Simulation summary

CaAl2Si2-type BaMg₂As₂(112̄0) surface, thickness t = 11.2 Å by GGA-PBEsol -> surface energy 0.75 J/m2
Ti2WMoC4 (space group R3m), (11-20) surface, 6.1 Å film by r²SCAN+rVV10+SOC (remark: doubtful: it includes the strain energy of another functional's geometry) -> surface energy 3.26 J/m2
Y₆GaTe₅(010) surface (space group C2/m), thickness t = 12.8 Å by GGA-PBEsol -> surface energy 0.74 J/m2
Ru2CoNi3 (space group P3m1), (11-20) surface, 3.9 Å film by r²SCAN (remark: doubtful: it includes the strain energy of another functional's geometry) -> surface energy 2.58 J/m2
HfNb₂N(100) surface (space group P4/nmm), thickness t = 4.9 Å by GGA-PBEsol -> surface energy 2.53 J/m2
KAgF₆(112̄0) surface (space group R3̄m), thickness t = 11.5 Å by DFT-LDA -> surface energy 0.25 J/m2
BaMnPtO₆(112̄0) surface (space group P312), thickness t = 7.7 Å by r²SCAN -> surface energy 0.98 J/m2
AgCu₅(110) surface (space group P4/mmm), thickness t = 7.5 Å by r²SCAN -> surface energy 1.48 J/m2
SrIn₂SnO₆(112̄0) surface (space group R3̄), thickness t = 11.1 Å by r²SCAN+rVV10 -> surface energy 1.30 J/m2
Hg₂Zn₃SeTe₄(112̄0) surface (space group R3m), thickness t = 8.7 Å by r²SCAN -> surface energy 0.22 J/m2
LaLuO3 (space group P63/mmc), (11-20) surface, 3.8 Å film by HSE -> surface energy 0.98 J/m2
VRh₅(010) surface (space group Cmmm), thickness t = 16.9 Å by HSE (remark: doubtful: it includes the strain energy of another functional's geometry) -> surface energy 2.32 J/m2
ScRhCuAl(110) surface (space group F4̄3m), thickness t = 8.7 Å by GGA-PBEsol -> surface energy 1.53 J/m2
tungsten dinitride (WN₂) (space group P6₄22), (101̄1) facet, thickness t = 15.8 Å by r²SCAN+D3(BJ) -> surface energy 1.81 J/m2
LaYBi(100) surface (space group P4/nmm), thickness t = 11.5 Å by DFT-LDA (remark: doubtful: it includes the strain energy of another functional's geometry) -> surface energy 1.11 J/m2
Ga₄AlAs₄Sb(112̄0) surface (space group R3m), thickness t = 6.1 Å by GGA-PBEsol -> surface energy 0.68 J/m2